First-principles data

Crystal & System & Method & Remark & BE(O 1s) relative to E_vac of the surface prior to adsorption (single-line experimental calibration) [eV] & O 1s chemical shift referenced to the substrate's own O 1s line [eV] \\
\hline
hydroxylated (-111) surface of monoclinic HfO2 with 2.3 terminal and 2.3 bridging OH groups per nm² & O atom (bonded to S, and to Hf of the surface; one of 2 alike) of intact adsorbed MeSO3H, adsorption density 0.76 nm⁻² & HSE06 ΔSCF on r2SCAN+rVV10 geometries & its lab check passed, but had no case like this; at best metastable, as a reacted form is lower & 538.47 & 3.28 \\
SiO2(101) (α-cristobalite, single SiOH: 4.9 nm⁻²) & O atom (in C5H13O2Si; bonded to C and Si; accepting an H bond from O; one of 2 alike) of the adsorbed product of the step O-H* + Si(nPr)(OMe)3 → O-Si(nPr)(OMe)2* + MeOH, adsorption density 0.61 nm⁻² & PBEsol ΔSCF on r2SCAN+rVV10 geometries & its lab check passed, but had no case like this; the product may have lower forms & 538.40 & 0.46 \\
amorphous Al2O3 with a surface OH density of 7.2 nm⁻² & surface O atom (bonded to H and 2 Al, and to Ta of the adsorbate; donating an H bond to O; 1.4 Å below the adsorbate-free surface's top heavy atom) beside intact adsorbed TaF5, adsorption density 0.90 nm⁻² & HSE06 ΔSCF on r2SCAN+rVV10 geometries & its lab check passed, but had no case like this; one small patch, and a learned potential made the glass; the surface is metastable, as it has a lower form; a bond of the surface opens & 536.95 & 0.96 \\